Q: What does r2SCAN+rVV10 give for the reaction OH* + CF3COOH → O2CCF3* + H2O (surface group's replacement) on OH-covered a-SiO2 with 4.1 OH nm⁻² (1.45 nm² cell) (remark: not checked against measurements; one patch of a glass that a learned potential made)?
A: The adsorption energy before reaction (negative if bound) is -1.03 eV, the reaction energy (from the separated reactants to the separated products) is 0.07 eV, the reaction energy (from the separated reactants to the separated products, at the best site found) is -0.07 eV, the reaction energy (from the separated reactants to the adsorbed products, before desorption) is -0.48 eV and the desorption energy of the gaseous product is 0.56 eV.